Simulation summary

formula & space group & case & method & remark & result \\
\hline
alpha-quartz SiO2 & P3221 & Ga on Si's site next to P on Si's site, charge -1, spin 1/2, about C1 symmetry, nucleus: O with 2 Si at 1.62 Å, 4.13 Å from the atom with the most spin & HSE06 hybrid DFT & this charge is never the stable one & PAW-sphere p spin population of the atom 0.007 electrons \\
otherwise H-covered Si(001)-2×1 & - & reaction GeH3CH3(g) → GeH2CH3* + H* (dissociative adsorption) at the two atoms of one dimer (bare Si and bare Si), 2.36 nm² cell & HSE06-D3(BJ)//r²SCAN+rVV10 with a CCSD(T) cluster correction & r2SCAN+rVV10 missed its lab check on barriers & activation energy from the adsorbed state 0.38 eV; apparent activation energy (TS relative to the separated reactants) -0.07 eV; energy barrier of the reverse step 2.52 eV \\
non-crystalline In–Ga–Zn oxide with [In]:[Ga]:[Zn] = 2:2:1 & - & Zn atom (bonded to 4 O; 3.90 Å from the defect) at interstitial H (charge -1; as H on metal; nearest metals Zn at 1.7 Å, Ga at 1.7 Å, Ga at 3.1 Å, Ga at 3.4 Å and Zn at 3.5 Å) & HSE06 on r²SCAN geometries & such values missed their lab check; a learned potential made the glass; usually not the lowest form at this charge & ⁶⁷Zn quadrupolar coupling constant C_Q -42.7 MHz \\
La substituting for Hf paired with an O vacancy at the 180° domain wall on (010) in polar orthorhombic (Pca2₁) HfO$_2$ & - & with the tetragonal pattern kept and the polar layers in register, charge +1, defect at (0, 0, 0) and (-0.25, -0.25, 0.25) of the non-polar parent's cell, 3-fold O site, one defect per 53 Å² of wall, wall moving with oxygen staying in its cation tetrahedron & r²SCAN on r²SCAN+rVV10 geometries & not checked against measurements & domain-wall propagation barrier in the absence of the defect, at equal wall area 0.282 eV \\
dissociation of adsorbed CHCHCHCCH into CHCCHCHC* and H* on Si-terminated NbSi$_2$(10$\bar{1}$2) & - & - & harmonic transition-state theory on rev-vdW-DF2 & this method missed its lab check on barriers & log10 of the rate constant of the forward reaction in s⁻¹ at 200 °C 5.6; log10 of the rate constant of the forward reaction in s⁻¹ at 300 °C 6.9; log10 of the rate constant of the forward reaction in s⁻¹ at 400 °C 7.9; log10 of the reverse rate coefficient in s⁻¹ per surface site at 300 °C, for unit coverages of the reacting species 6.4 \\
vitreous In$_2$O$_3$ & - & reaction In-O + H2O → In-OH + H-O of one molecule with one In-O bond, at one 2.02 Å bond picked for a low transition state, with the attacked In bonded to 6 O, and the leaving O to 3 In at angles of 98° and 138° to the bond & PBE0-D3(BJ) on r²SCAN+rVV10 geometries & not checked against measurements; a learned potential made the glass; other bonds change too; the search is unsure in glasses with a metal & energy of the pre-reaction complex relative to the gas-phase molecule and the bare glass -0.41 eV \\
an isolated pair of neutral Cr and Os atoms & - & lowest electronic state found, relative to the separate atoms & scalar-relativistic ωB97M-V & not checked against measurements; lacks spin-orbit coupling, which matters here & interaction energy at a separation of 1 Å 129.3 eV; interaction energy at a separation of 1.1 Å 75.78 eV; interaction energy at a separation of 1.2 Å 43.48 eV; interaction energy at a separation of 1.3 Å 24.14 eV; interaction energy at a separation of 1.4 Å 12.89 eV; interaction energy at a separation of 1.5 Å 6.268 eV \\
low-density amorphous InGaZnO$_4$ (5.24 g/cm³) & - & Ga atom (bonded to 4 O; 3.99 Å from the defect) at an O vacancy (charge 0; the missing O was bonded to 2 Ga and 1 Zn; nearest metals Zn at 1.4 Å, Ga at 1.7 Å, Ga at 2.8 Å, Ga at 3.6 Å and In at 3.7 Å) & r2SCAN meta-GGA & not checked against measurements; a learned potential made the glass; with the core hole its sign may differ & initial-state ΔBE(Ga 1s) vs. the Ga mean in the defect-free film 0.03 eV; Ga 1s binding energy shift in the initial-state approximation, relative to the same atom without the defect 0.02 eV \\
non-crystalline In–Ga–Zn oxide with [In]:[Ga]:[Zn] = 1:1:4 & - & Ga atom (bonded to 4 O; 3.85 Å from the defect) at an O vacancy holding one H (charge +1; as H on metal; the missing O was bonded to 1 In and 3 Zn; nearest metals Zn at 1.7 Å, Zn at 1.9 Å, In at 2.2 Å, Zn at 2.5 Å and Ga at 3.6 Å) & LAK on r²SCAN geometries & such values missed their lab check; a learned potential made the glass & ⁷¹Ga quadrupolar coupling constant C_Q -16.9 MHz \\
gas-phase dissociative ionization e⁻ + SnMe3Et → SnMe2Et⁺ + CH3 + 2 e⁻ & - & - & B2GP-PLYP-D3(BJ)//ωB97X-D3(BJ) & not checked against measurements & thermochemical reaction threshold ΔE(0 K) 9.13 eV \\
an N vacancy near the interface of Si3N4 on Si(001) & - & 0.5 Å into the Si from interface 2, at a site bonded to 3 Si & HSE06 hybrid DFT & one site in one model; shallow levels aren't counted & equilibrium trap charge state with E$_F$ at E$_v$ of Si 1 e; stable defect charge at the n-type limit of the Si gap (E$_F$ = E$_{CBM}$) -1 e \\
Mo(110) slab with a p(2×1) array of O adatoms in threefold-coordinated hollows (½ monolayer) & - & I atom (bonded to Si, and to Mo of the surface) of intact adsorbed SiH2I2, coverage 0.89 per nm² & r²SCAN ΔSCF on r²SCAN+rVV10 geometries & not checked against measurements; at best metastable, as a reacted form is lower & I 3d5/2 binding energy plus the adsorbate-free surface's work function minus the 3d5/2 binding energy of I bonded to Si in gaseous SiH$_2$I$_2$ -0.98 eV; initial-state part of BE(I 3d5/2) + Φ(adsorbate-free surface) − BE(3d5/2 of Si-bonded I in SiH$_2$I$_2$ gas) 1.47 eV; core-hole screening part of the I 3d5/2 CLS relative to I bonded to Si in an isolated SiH$_2$I$_2$ molecule, with the pre-adsorption surface work function added to the binding energy -2.45 eV \\